r²SCAN+rVV10 run on amorphous SiO2 with 1.4 free OH per nm², ligand transfer O* + SO2Cl2 → O-SO2Cl* + Cl*, which hands Cl to a top Si atom (originally bonded to 4 O), 1.45 nm² cell (remark: one patch of a glass that a learned potential made; the site is in a strained three-membered ring; the surface is metastable, as it has a lower form) finished: q_Bader(Si, reacting atom) at the TS = 3.26 e, q_Bader(O, reacting atom) at the TS = -1.43 e, q_Bader(S, reacting atom) at the TS = 2.93 e, q_Bader(Cl, reacting atom) at the TS = -0.41 e